Computed values

Crystal & Space group & Case & Functional & Remark & Result & measured \\
\hline
cubic intermetallic CoNi₃Pt₈ & Pm3̄m, no. 221 & - & DFT-PBEsol & - & density of states within about 0.4 eV of the Fermi energy 1.397 states/eV per atom; spin polarisation in the vicinity of the Fermi level -39.24 %; largest atomic spin magnetic moment 2.038 Bohr magnetons & - \\
orthorhombic intermetallic PtPd₂ & Fmmm, no. 69 & - & WC & doubtful & density of states within about 0.4 eV of the Fermi energy 1.560 states/eV per atom & - \\
La4Fe3O10 & I4/mmm & - & DFT-r2SCAN & - & density of states within about 0.4 eV of the Fermi energy 0.345 states/eV per atom; spin polarisation in the vicinity of the Fermi level -55.52 % & - \\
monoclinic intermetallic Mg₅In₂ & C2/m, no. 12 & ε_biax = +3% in the (100) plane & DFT-PBE & - & density of states within about 0.4 eV of the Fermi energy 0.366 states/eV per atom & - \\
Mo3P & I-42m & -0.8% uniaxial strain along [100] & DFT-PBEsol & - & density of states within about 0.4 eV of the Fermi energy 0.683 states/eV per atom; strain energy 0.762 meV atom⁻¹; uniaxial stress (+ tensile, − compressive) -2.114 GPa & - \\
tetragonal copper tin oxide (CuSn₅O₆) & P4mm, no. 99 & - & vdW-DF-C09 & - & density of states within about 0.4 eV of the Fermi energy 0.150 states/eV per atom & - \\
Ni8GeSi3 & Imm2 & at 4 GPa & rev-vdW-DF2 & - & density of states within about 0.4 eV of the Fermi energy 0.496 states/eV per atom & - \\
monoclinic tungsten molybdenum telluride (WMo₃Te₈) & Pm, no. 6 & external pressure of 4 GPa & DFT-r2SCAN & - & density of states within about 0.4 eV of the Fermi energy 0.308 states/eV per atom & - \\
orthorhombic strontium copper thallium oxide (Sr₂CuTl₂O₆) & Cmce, no. 64 & -1.6% [010] uniaxial strain & DFT-PBEsol & - & density of states within about 0.4 eV of the Fermi energy 0.141 states/eV per atom; strain energy 1.215 meV atom⁻¹; uniaxial stress (+ tensile, − compressive) -1.470 GPa & - \\
GeSi3C3Sn & Pm & +1.5% uniaxial strain along [001], other dimensions held & DFT-PBE & - & density of states within about 0.4 eV of the Fermi energy 0.129 states/eV per atom; strain energy 2.531 meV atom⁻¹; uniaxial stress (+ tensile, − compressive) 3.949 GPa & - \\
monoclinic Zr₂Hf₂Se₅Te₃ & Pm, no. 6 & ε_biax = +2.4% in the (100) plane & DFT-r2SCAN & - & density of states within about 0.4 eV of the Fermi energy 0.132 states/eV per atom & - \\
triclinic intermetallic CoAu₄ & P1̄, no. 2 & - & revPBE & - & density of states within about 0.4 eV of the Fermi energy 0.834 states/eV per atom; largest atomic spin magnetic moment 1.911 Bohr magnetons & - \\
Ge3Ga2Te6 & R3m & +2% biaxial strain in the (0001) plane, other dimensions held & rev-vdW-DF2 & - & density of states within about 0.4 eV of the Fermi energy 0.334 states/eV per atom; strain energy 6.908 meV atom⁻¹; mean biaxial stress (tension positive) 1.983 GPa & - \\
orthorhombic zirconium niobium nitride (ZrNbN₂) & Imma, no. 74 & - & DFT-PBE & - & density of states within about 0.4 eV of the Fermi energy 0.390 states/eV per atom & - \\
monoclinic tantalum niobium tungsten oxide (TaNbW₂O₈) & Pm, no. 6 & ε = +3% along [001], all other strain components zero & DFT-r2SCAN & - & density of states within about 0.4 eV of the Fermi energy 0.361 states/eV per atom; uniaxial stress (+ tensile, − compressive) 12.11 GPa & - \\
Nb2Mo2Se7Te & P3m1 & - & PBE+D3(BJ) & - & density of states within about 0.4 eV of the Fermi energy 0.389 states/eV per atom; VRH shear modulus G 30.00 GPa; Young's modulus (Voigt–Reuss–Hill average) 75.65 GPa; single-crystal elastic constant C11 157.2 GPa; single-crystal elastic constant C12 43.27 GPa; single-crystal elastic constant C13 13.57 GPa & - \\
hexagonal molybdenum rhenium sulfide (Mo₃ReS₈) & P6̄m2, no. 187 & external pressure of 1.5 GPa & r2SCAN+D3(BJ) & - & density of states within about 0.4 eV of the Fermi energy 0.248 states/eV per atom & - \\
ζ-dimanganese nitride & Pbcn, no. 60 & - & DFT (LDA) & - & density of states within about 0.4 eV of the Fermi energy 1.065 states/eV per atom; spin polarisation in the vicinity of the Fermi level 8.47 %; largest atomic spin magnetic moment 1.657 Bohr magnetons & ordered moment 1.4 μB (ξ-Fe2N type, for Mn, 230 K, neutron diffraction) \\
orthorhombic intermetallic TiTaAl₄ & Imma, no. 74 & +1.5% [010] uniaxial strain & DFT-PBEsol & - & density of states within about 0.4 eV of the Fermi energy 0.482 states/eV per atom; strain energy 1.846 meV atom⁻¹; uniaxial stress (+ tensile, − compressive) 2.461 GPa & - \\
tetragonal tantalum germanide (Ta₅Ge₃) & I4/mcm, no. 140 & - & DFT-PBE & - & density of states within about 0.4 eV of the Fermi energy 0.386 states/eV per atom & - \\
hexagonal SbB₂N₃ & P6̄m2, no. 187 & - & rev-vdW-DF2 & - & density of states within about 0.4 eV of the Fermi energy 0.203 states/eV per atom & - \\
CoNi3Si8 & Pmmm & -1.5% biaxial strain in the (001) plane & vdW-DF2 & - & density of states within about 0.4 eV of the Fermi energy 0.181 states/eV per atom & - \\
hexagonal cadmium cobalt germanide (CdCo₆Ge₆) & P6/mmm, no. 191 & - & rSCAN & - & density of states within about 0.4 eV of the Fermi energy 0.512 states/eV per atom & - \\
trigonal HfV₂CN₂ & P3m1, no. 156 & - & DFT-PBE & - & density of states within about 0.4 eV of the Fermi energy 0.621 states/eV per atom; spin polarisation in the vicinity of the Fermi level 13.30 %; largest atomic spin magnetic moment 0.840 Bohr magnetons & - \\
tetragonal Mo5Si3 & I4/mcm & +3% biaxial strain in the (110) plane & DFT-PBEsol & - & density of states within about 0.4 eV of the Fermi energy 0.682 states/eV per atom; strain energy 34.81 meV atom⁻¹; mean biaxial stress (tension positive) 12.54 GPa & - \\
LiLaBi2O7 & I-4m2 & +3.6% shear strain between [100] and [001] & DFT-PBE & doubtful & density of states within about 0.4 eV of the Fermi energy 0.164 states/eV per atom & - \\
Cu2As2O7 & C2 & -1% biaxial strain in the (100) plane & DFT-PBE & not the ground state & density of states within about 0.4 eV of the Fermi energy 0.158 states/eV per atom; spin polarisation in the vicinity of the Fermi level -1.26 %; largest atomic spin magnetic moment 0.590 Bohr magnetons; strain energy 1.033 meV atom⁻¹; mean biaxial stress (tension positive) -1.270 GPa & - \\
vanadium dioxide(B) & C2/m, no. 12 & - & DFT (LDA) & - & density of states within about 0.4 eV of the Fermi energy 0.509 states/eV per atom; spin polarisation in the vicinity of the Fermi level 64.69 %; largest atomic spin magnetic moment 1.123 Bohr magnetons & - \\
monoclinic titanium molybdenum tin sulfide (TiMo₂SnS₈) & C2/m, no. 12 & ε_biax = -0.8% in the (001) plane & BLYP & - & density of states within about 0.4 eV of the Fermi energy 0.503 states/eV per atom & - \\
TiVO4 & P-421m & -3% uniaxial strain along [001] & WC & - & density of states within about 0.4 eV of the Fermi energy 0.376 states/eV per atom; spin polarisation in the vicinity of the Fermi level 79.16 %; largest atomic spin magnetic moment 0.846 Bohr magnetons & - \\
monoclinic hafnium zirconium titanium nitride (Hf₂Zr₃Ti₃N₈) & P2/m, no. 10 & ε_biax = -3% in the (001) plane & vdW-DF-cx & - & density of states within about 0.4 eV of the Fermi energy 0.329 states/eV per atom; strain energy 45.13 meV atom⁻¹; mean biaxial stress (tension positive) -24.02 GPa & - \\
cubic hafnium cobalt germanide (Hf₄Co₇Ge₆) & Im3̄m, no. 229 & external pressure of 7.5 GPa & DFT-PBEsol & doubtful: the average over energy may be far from the value at the Fermi level itself, and can even change the other way & density of states within about 0.4 eV of the Fermi energy 0.428 states/eV per atom & - \\